RPBE gives Sb substituting for Si at the (211) twin boundary in C11b WSi₂ (one solute atom per 0.85 nm²) (remark: not checked against measurements) a Δ(2γ_int) per solute atom in the Rice-Wang model, solute at its most stable site on either fracture surface (negative = embrittling) of -2.01 eV.